First-principles data

unsupported 8-cation-layer HfO₂ (101) slab cleaved from the centrosymmetric orthorhombic Pbcn phase, orientation given for a 4.9 × 5.7 × 5.2 Å bulk cell, each surface carrying 2 adsorbed H₂O per 41 Å² by one-shot HSE06 on r2SCAN+rVV10 orbitals and geometries (remark: not checked against measurements; sensitive to the arrangement of H; the k-mesh can miss a band edge) => ionisation potential averaged over the two faces 7.73 eV, χ (mean of both faces) 1.17 eV, theoretical VBM–CBM gap (counting any surface states) 6.6 eV
Si–Si cleavage step in silicon wet etching by aqueous HF₂⁻ with NH₄⁺ (cluster model SiHF₂-SiH₃), associative route in 1 M pre-associated etchant with 3 extra explicit solvent waters, an alternative to the lowest-lying route located by DLPNO-CCSD(T)/CBS//B3LYP-D4 plus ωB97M-V/SMD solvation (remark: this method missed its lab check) => overall free-energy barrier ΔG‡ (25 °C, largest climb from the reactants or any earlier minimum) 78.4 kJ/mol
amorphous In-Ga-Zn-O (In:Ga:Zn = 2:1:2), O atom (bonded to 1 In and 2 Ga; to 2 In and 2 Ga without the defect; 2.84 Å from the defect) at an O vacancy (charge +2; the missing O was bonded to 2 In and 1 Zn; nearest metals In at 2.3 Å, Zn at 2.6 Å, Zn at 2.8 Å, In at 2.9 Å and Zn at 3.2 Å) by LAK on r2SCAN geometries (remark: such values missed their lab check; a learned potential made the glass) => C_Q(¹⁷O) 2.84 MHz
amorphous In-Ga-Zn-O (In:Ga:Zn = 1:4:1), O atom (neighbours Ga at 1.88 Å (which has 5 O), Zn at 1.95 Å (4 O), Zn at 2.00 Å (4 O), In at 2.42 Å (6 O)), defect-free quenched configuration #3, spectral broadening 1 eV, measured ZnO peak used as the energy calibration standard by r2SCAN with half a core hole (remark: such values missed their lab check; a learned potential made the glass) => O K-edge absorption threshold (taken at a cross-section of 0.25 Mb) 531.83 eV, O K-edge absorption centroid position in the 528–548 eV window 539.15 eV, energy of the 1st of 4 peaks in the oxygen K-edge X-ray absorption spectrum 535.5 eV, energy position of oxygen K-edge XANES peak 2 of 4 538.6 eV, E_peak (O K-edge absorption, peak 3 of 4) 541.1 eV, energy of the 4th of 4 peaks in the oxygen K-edge X-ray absorption spectrum 543.4 eV
gallium nitride (GaN), Sc on the Ga site adjacent to Ca on the Ga site (ScGa–CaGa), charge +1, spin 1, about Cs symmetry, nucleus: Ga with 4 N at 1.93 to 1.96 Å, 1.96 Å from the atom with the most spin, mean of 2 alike by HSE (remark: the isotropic part lacks core polarization) => isotropic hyperfine parameter a(⁶⁹Ga) -50.1 MHz, ⁶⁹Ga anisotropic hyperfine parameter b (A∥ = a + 2b) 0.96 MHz
Be/Hf co-substituted wurtzite GaN with cation-site fractions of 8.33% Be and 8.33% Hf, relaxed lattice parameters and positions (zero stress), one Ga₄₀Be₄Hf₄N₄₈ SQS, no configurational averaging by r2SCAN+rVV10 (remark: not checked against measurements) => longitudinal wave velocity along the c axis at constant electric displacement 7.46 km/s
corundum (alumina), Zn on the Al site adjacent to Mg on the Al site (ZnAl–MgAl), charge 0, spin 1, about C1 symmetry, nucleus: O with 3 Al at 1.85 to 1.98 Å and 1 Zn at 1.93 Å, 2.89 Å from the atom with the most spin by r2SCAN on HSE06 geometries => ¹⁷O quadrupole coupling constant -4.27 MHz, ∫(ρ↑ − ρ↓) dV over the atom's Voronoi cell 0.158 electrons
inward hopping of N at the Mo (100) facet, 1.3 N nm⁻², initial state: lowest-energy site ≤ 2.15 Å deep, final state: lowest-energy site 2.15–4.3 Å deep by BEEF-vdW on rescaled rev-vdW-DF2 geometries (remark: the same calculation in rev-vdW-DF2 missed its lab check; run without spin, though it may be magnetic) => overall ΔE‡ (no ZPE correction) 1.42 eV